Computed values

1. tetragonal Au8Rh(110) surface (space group I4/mmm, no. 139), film 12.1 angstroms in thickness: hybrid DFT (HSE06) calculated Eg 0.00 eV
2. spinel CdIn2O4 (space group Fd-3m), Ga substituting for In, 12.5% Ga: hybrid DFT (HSE06) lattice parameter along the a axis 9.116 Å, ⟨dNN⟩ (dopant site, 6-fold coordination) 2.036 Å, change in average atomic volume -2.390 %
3. hexagonal ordered Si0.5Ge0.5 (space group P-6m2, no. 187), Sn substituting for Ge (site 1 of 3), 1/24 substitution: LAK calculated max. energy gap near EF 0.819 eV, calculated HOMO-LUMO gap 0.819 eV; vs experimental value: Si0.5Ge0.5 (alloy, amorphous): optical gap 1.45 eV (film, hydrogenated a-Si,Ge:H, about 50 at.% Ge, glow discharge, Tauc plot)
4. tetragonal RuCr2V3(101) surface (space group P4/mmm, no. 123), film 5.5 angstroms in thickness: HSEsol calculated Eg 0.00 eV
5. Pd3AuP8 (space group R-3), S substituting for P (next to 1 P and 3 Pd), 12.5% S: vdW-DF-C09 DOS within ~0.4 eV of EF 0.399 states/eV per atom
6. cubic In2AuPd(110) surface (space group Fm-3m, no. 225), film 4.7 angstroms in thickness: DFT-PBEsol surface energy γ 0.70 J/m2
7. La2Au3GaAl4 (space group P-4m2), neutral La vacancy, 30-atom cell, from the pure elements: MS-PBEl (remark: doubtful: it includes the strain energy of another functional's geometry) defect formation energy 4.39 eV
8. chalcopyrite CdGeAs2, C substituting for Ge, 1/8 substitution: MS0 calculated HOMO-LUMO gap 0.033 eV
9. tetragonal SnAuMg2 (space group P4/mmm, no. 123), Ag substituting for Au, 1/8 substitution: r2SCAN+rVV10 energy of substitution 0.79 eV
10. LaAl2Si2 (space group P-3m1), neutral N interstitial, 45-atom cell: HSE12+SOC DOS within ~0.4 eV of EF 0.250 states/eV per atom
11. rhombohedral Ga3Co4Mn (space group R-3m, no. 166), neutral Mn-site vacancy, 32-atom supercell: DFT-PBEsol DOS within ~0.4 eV of EF 0.713 states/eV per atom, electron spin polarization in an energy window around EF 21.18 %, largest on-site spin moment 2.874 μ_B
12. monoclinic SnBa2P2 (space group P2_1/c, no. 14): PET-MAD-S 1.6 (machine-learned potential) Debye characteristic temperature from elastic data 212.9 K
13. trigonal In3Pd4Mg2(11-20) surface (space group P-3m1, no. 164), film 4.5 angstroms in thickness: DFT (r2SCAN) (remark: doubtful) DOS within ~0.2 eV of EF 0.451 states/eV per atom
14. triclinic AlAg7 (space group P-1, no. 2), neutral interstitial H, 24-atom supercell: DFT (LDA) DOS within ~0.4 eV of EF 0.257 states/eV per atom
15. monoclinic WSTe (space group Pm, no. 6), nanosheet, number of layers: 1: r2SCAN+D3(BJ) avg. NN distance rNN 2.506 Å, distance between the outermost atomic planes 3.691 Å, lattice parameter along the a axis 3.354 Å, unit-cell parameter b 5.769 Å
16. Sn2SbTe4 (space group Fdd2): DFT (r2SCAN) ΔHf -0.15 eV atom⁻¹
17. tetragonal CuYSi (space group P4/nmm, no. 129), Ga substituting for Si, 1/8 substitution: DFT (LDA) (remark: doubtful: it includes the strain energy of another functional's geometry) energy of substitution 0.47 eV
18. monoclinic ZrMgLi2Se2S2 (space group P2/m, no. 10): hybrid DFT (HSE06) harmonic mean of the directional hole effective masses 0.507 m_e
19. TiNi2Cu (space group P4/mmm), (110) surface, 10.7 Å film: DFT (r2SCAN) avg. NN distance rNN 2.441 Å, extent of the slab's atomic coordinates along the surface normal 8.702 Å, minimum interatomic distance 2.374 Å
20. tetragonal Zr3GeO8 (space group I-42m, no. 121), Be substituting for Ge, 1/4 substitution: MS0 calculated max. energy gap near EF 2.768 eV, calculated HOMO-LUMO gap 0.180 eV
21. orthorhombic SnZrS4 (space group Pmc2_1, no. 26): r2SCAN+D3(BJ) harmonic mean of the directional hole effective masses 0.796 m_e
22. monoclinic ordered ZnS0.25Se0.75(010) surface (space group Cm, no. 8), film 7.9 angstroms in thickness: DFT-PBEsol E_vac − E_CBM 3.74 eV
23. tetragonal AgCa2(100) surface (space group I4/mmm, no. 139), film 9.2 angstroms in thickness: HISS calculated Eg 0.00 eV
24. tetragonal Cu4MnSc5(101) surface (space group P4/mmm, no. 123), film 12.5 angstroms in thickness: EV93 net spin moment 0.21 μB/atom
25. monoclinic SnPbSTe(010) surface (space group P2_1/m, no. 11), film 8.6 angstroms in thickness: TASK calculated Eg 1.81 eV
26. tetragonal AlPtRh2 (space group I-4m2, no. 119), neutral Rh-site vacancy (site 2 of 2), 32-atom cell, μi = μi(pure element): rev-vdW-DF2 (remark: doubtful: it includes the strain energy of another functional's geometry) defect formation energy 0.73 eV
27. Cu3Ag6Pd3Sn4 (space group Cm): SevenNet-0 (machine-learned potential) V/N 17.3 Å^3/atom
28. hexagonal HgP2 (space group P6_3/mmc, no. 194): MACE-MPA-0 (machine-learned potential) C44 5.35 GPa, Poisson's ratio (Voigt–Reuss–Hill average) 0.244
29. In2Ga2PSb3 (space group P3m1), (11-20) surface, 10.8 Å film: hybrid DFT (HSE06) VBM depth below vacuum 5.03 eV
30. triclinic ScSeS (space group P-1, no. 2): SevenNet-l3i5 (machine-learned potential) V/N 22.1 Å^3/atom
31. YScAuAg (space group P4mm): TM (remark: doubtful: it includes the strain energy of another functional's geometry) ΔHf -0.49 eV atom⁻¹
32. monoclinic AlIn6P4As3 (space group Cm, no. 8), neutral As-on-P antisite defect (site 4 of 4), 42-atom supercell: DFT (r2SCAN) average outward breathing displacement of the defect's nearest neighbours 0.061 Å, greatest distance moved by any host atom 0.062 Å